Task: estimate the DFT (PBEsol) result for a carbon-for-nitrogen substitution ($\mathrm{C_{N}}$) (4-fold site) in rhombohedral MgSiN$_{2}$ (space group R3m) (25% C doping).
Answer: calculated energy gap between occupied and unoccupied states 0.000 eV

Task: estimate the DFT (PBEsol) result for a phosphorus-for-oxygen substitution ($\mathrm{P_{O}}$) (site 1 of 4) in monoclinic ordered Ge$_{0.5}$Si$_{0.5}$O$_{2}$ (space group P2$_{1}$) (1 in every 16 substituted).
Answer: total spin moment m$_{s}$ of the cell 1 μB and highest spin magnetic moment among all atomic sites 0.357 μB